First-principles data

rutile TiO2 (P42/mnm), Co on Ti's site, charge 0, spin 1/2, about C1 symmetry | HSE06 hybrid DFT (remark: a lower, rearranged state exists) | total spin-up minus spin-down population of the Co atoms: 1.04 electrons | total spin-up minus spin-down population of the O atoms: -0.04 electrons | total spin-up minus spin-down population of the Ti atoms: -0.01 electrons